Computed values

Formula; Space group; Method; Volume [Å³ per atom]
NaLiReF6; P-31c; r2SCAN; 13
orthorhombic ordered Rb0.5Li0.5YO2; Cmcm; r2SCAN; 15